First-principles data

A neutral S vacancy (VS) (site 5 of 6) in ordered SnS1.5Te0.5 (space group P3m1) (periodic cell with 48 atoms) was studied in r²SCAN+D3(BJ), where its density of states within about 0.4 eV of the Fermi level equals 0.202 states/eV per atom. A neutral Si-on-Au antisite (SiAu) in Pd2AuSi4 (space group R-3m) (periodic cell with 28 atoms) was studied in r²SCAN, where its density of states within about 0.4 eV of the Fermi level equals 0.290 states/eV per atom. Within r²SCAN, Pd substituting for Nb (PdNb) in delta′-NbN (site fraction 1/18) is found to have a density of states within about 0.4 eV of the Fermi level of 0.212 states/eV per atom. Within r²SCAN+D3(BJ)-ATM+SOC, TiNb2N3 (space group P-6m2) is found to have a density of states within about 0.4 eV of the Fermi level of 0.417 states/eV per atom. Within optB88-vdW, Al substituting for Ni in KNi2Sb2P2 (space group Immm) (12.5% Al) is found to have a density of states within about 0.4 eV of the Fermi level of 0.436 states/eV per atom. Ti4WRu3 (space group P4/mmm) was studied in r²SCAN, where its density of states within about 0.4 eV of the Fermi level equals 0.516 states/eV per atom. Within r²SCAN+rVV10, Ba2Zr6O13 (space group C2/m) is found to have a density of states within about 0.4 eV of the Fermi level of 0.161 states/eV per atom. Hf substituting for Ti (HfTi) in Zr3Ti3GaSb2 (space group P-62m) (16.7% Hf substitution) was studied in MS-PBEl, where its density of states within about 0.4 eV of the Fermi level equals 0.556 states/eV per atom. Within LDA, CoNiW2P4 (space group P-3m1) is found to have a density of states within about 0.4 eV of the Fermi level of 0.331 states/eV per atom. Within GGA-PBEsol, ordered IrPt3Ge0.5Si3.5 (space group Pm) is found to have a density of states within about 0.4 eV of the Fermi level of 0.209 states/eV per atom. Within MGGAC, a neutral Ti-on-Ga antisite in TiGaAl (space group I41/amd) (24-atom cell) is found to have a density of states within about 0.4 eV of the Fermi level of 0.468 states/eV per atom. YNi3Ga2 (space group P6/mmm) was studied in r²SCAN+rVV10, where its density of states within about 0.4 eV of the Fermi level equals 0.514 states/eV per atom.